Computed values

At the r2SCAN+rVV10 + harmonic transition-state theory on rescaled rev-vdW-DF2 geometries and vibrations level, diffusion of subsurface O toward the Ru(10-11) surface (adsorbed oxygen at 10.6 atoms per nm² (7 per cell), only the most loosely bound atom below the surface, moving from its most favorable site between 2.15 and 4.3 Å deep to the most favorable one at most 2.15 Å deep) (remark: not checked against measurements) shows a log10 of the rate constant in s⁻¹ (200 °C) of -3.6, a log10 of the rate constant in s⁻¹ (300 °C) of -0.7 and a log10 of the rate constant in s⁻¹ (400 °C) of 1.4.
At the HSE06 on r2SCAN geometries level, a Zn atom (neighbours O at 1.96, 2.01 and 2.02 Å; H at 1.61 Å; nearest metal Zn at 2.78 Å; 1.61 Å from the defect) at an O vacancy holding one H (charge 0; as H on metal; the missing O was bonded to 1 In and 2 Zn; nearest metals Zn at 1.8 Å, Zn at 1.9 Å, In at 2.7 Å, Zn at 3.2 Å and Zn at 3.7 Å) in amorphous InZnO_x (In/Zn = 1/1) (remark: a learned potential made the glass; this form is never the stable one in HSE06) shows a net s spin on the atom (in its PAW sphere) of 0.003 electrons, a net p spin on the atom (in its PAW sphere) of 0.003 electrons and a net d spin on the atom (in its PAW sphere) of 0.001 electrons.